Computed values

r2SCAN shifted to the HSE06 gap predicts that KV2AsO8 in C2/m has a refractive index in the long-wavelength limit of 1.90, an ε_inf of 3.59, a refractive index n (λ = 589 nm) of 1.94, a Δn(λ → ∞) of 0.099, a Δn(589 nm) of 0.103 and an Abbe's number of 25.

r2SCAN+U+rVV10 shifted to the HSE06 gap gives Cs2KVBr6 in Fm-3m a threshold energy for direct absorption of 10 per micrometer of 4.78 eV, an absorption coefficient at 589 nm from direct transitions of 0.00 per μm and an ideal solar cell efficiency for a 0.5 μm thick absorber with direct absorption only of 3.9 %.

r²SCAN gives Y6Pd5Au in Immm a theoretical fundamental gap including spin–orbit effects of 0.00 eV.

r2SCAN+rVV10 predicts that Pb3Sn2GeTe6 in C2/m has a Ge 4s PDOS per atom integrated over occupied states of 1.9, a VBM-referenced center of mass of the occupied Ge 4s partial DOS of -7.54 eV, a Ge 4p PDOS per atom integrated over occupied states of 2.1, a Te 5s PDOS per atom integrated over occupied states of 1.8, a VBM-referenced center of mass of the occupied Te 5s partial DOS of -11.32 eV and a Te 5p PDOS per atom integrated over occupied states of 4.3.

r²SCAN gives KLiSiP2 in C2/m a hole effective mass along the b axis of 0.29 m_e and a m*h,a of 1.1 m_e.

r²SCAN predicts that CaNiRhAs2 in P4/nmm has an unscreened Drude ħω_p of 3.80 eV, a lowest principal unscreened plasma frequency of 2.74 eV, a lowest plasmon frequency of 17.92 eV, a plasmonic FOM (−Re ε/Im ε) at 633 nm of 0.05, a solar absorptivity of the opaque material of 44 % and a visible light transmittance of a 10 nm film of 32 %.

r2SCAN+rVV10 gives Ag2CuBrCl2 in Cmc21 an electron density-of-states effective mass of 0.46 m_e, an effective density of states at the conduction band edge at 300 K of 7.8e+18 per cm³, an energy separation between the two lowest conduction bands of 2.29 eV, an effective hole mass of 3.2 m_e, a valence band DOS mass of 5.7 m_e and an effective density of states for holes at T = 300 K of 3.4e+20 per cm³.

r²SCAN gives MgZnF4 in Pnc2 a shear modulus of 43.5 GPa, a tensile modulus of 115 GPa, a Poisson's ratio ν of 0.32, a density ρ of 4.16 g/cm^3, a B of 106 GPa and an elastic anisotropy (universal index) of 0.44.

r²SCAN gives CuZnPtO4 in Imma an electron density-of-states effective mass of 1.4 m_e, an effective density of states at the conduction band edge at 300 K of 4.2e+19 per cm³, a splitting between the lowest CB and the next like-spin CB of 0.02 eV, an effective hole mass of 5.3 m_e, a valence band DOS mass of 6.3 m_e and an effective density of states for holes at T = 300 K of 4e+20 per cm³.

r2SCAN+rVV10 predicts that AgTeSeCl in P21/c has a mean Bader charge on silver atoms of 0.41 e, a mean Bader charge on tellurium atoms of 0.54 e, a mean Bader charge on selenium atoms of -0.32 e and a mean Bader charge on chlorine atoms of -0.62 e.

HSE06 gives CuInCr4Se8 in F-43m a theoretical E_gap of 0.56 eV.

r2SCAN+rVV10 gives K3SbSe3 in P213 a Vzz(Sb) of -23.3 ×10²¹ V/m², an EFG asymmetry parameter η at the Sb site of 0.00, a Sb quadrupolar coupling constant CQ (absolute value) of 305 MHz, a max. NQR freq. (Sb) of 91.6 MHz, a Vzz(Se) of 33.7 ×10²¹ V/m² and an EFG asymmetry parameter η at the Se site of 0.11.